Simulation summary

GaCo2Cr Heusler alloy; PBEsol+DMFT; largest lasting moment of a d shell in the paramagnet 2.431 μB; largest instantaneous moment of a d shell 2.961 μB